With r2SCAN+rVV10, we obtain for single-layer SnS-type Si₂STe with upper Si/S and lower Si/Te atoms (relaxed from a polar start) (remark: not checked against measurements; another form is lower than the polar one) a lattice constant along the armchair axis of 4.608 Å, a lattice constant along the zigzag axis of 3.706 Å, a thickness between its outer atomic planes of 2.58 Å, a polar displacement of the metals along the armchair axis of 0.627 Å and an electrostatic potential step (vacuum above minus below) of -0.219 V.
Calculations on GaSb (F-43m) with O on 6.25% of the Sb sites (1.1×10²¹ cm⁻³) (periodic array of neutral dopants, at the undoped r2SCAN+rVV10 lattice, site symmetry 3m, no spin-orbit coupling) with LAK on r2SCAN geometries (remark: not checked against measurements; another form is close in energy, and other methods may prefer it; its carriers are neither clearly free nor bound; the conduction band edge is ill-defined) yield a shift on doping of the lowest level into which the conduction band edge splits of -1.128 eV, a spectral weight of the lowest level into which the conduction band edge splits of 49 %, a shift on doping of the second-lowest level into which the conduction band edge splits of 0.616 eV, a spectral weight of the second-lowest level into which the conduction band edge splits of 26 %, a shift on doping of the third-lowest level into which the conduction band edge splits of 1.063 eV and a spectral weight of the third-lowest level into which the conduction band edge splits of 16 %.
With HSE06, we obtain for C on N's site next to S on N's site in wurtzite AlN (space group P63mc) (in its lowest form at each charge) (remark: not checked against measurements) a lowest principal value of the elastic dipole (positive if it expands the crystal) (charge +1, Fermi level at the valence band top) of 16.2 eV, a middle principal value of the elastic dipole (positive if it expands the crystal) (charge +1, Fermi level at the valence band top) of 20.1 eV and a highest principal value of the elastic dipole (positive if it expands the crystal) (charge +1, Fermi level at the valence band top) of 24.8 eV.
With r2SCAN with semicore states, we obtain for an O atom (bonded to 4 Zn at 1.92 to 2.11 Å) (the lower in coupling of 2 such) in a-In-Zn-O (cation ratio In:Zn = 1:5) (defect-free, quenched sample 6) (remark: such values missed their lab check; a learned potential made the glass; the sign means little, as η is near 1) a quadrupole coupling C_Q of ¹⁷O of 2.32 MHz.